Formula, Space group, System, Functional, Result
FeIr₄In₃, P4/mmm, -1.2% equibiaxial strain in (001), r2SCAN, volume 16 Å³ per atom
NaNbS2, P-6m2, -, PBEsol, calculated smallest direct gap 1.530 eV